First-principles data

compound  symmetry  method  density [g/cm³]  mean distance to the nearest neighbour [Å]  lattice constant a [Å]  lattice constant c [Å]  mean distance from the Ta site to its 12 nearest neighbours [Å]
rhombohedral TaCuAl10  R-3  r²SCAN  4.569  2.717  4.952  26.40  2.815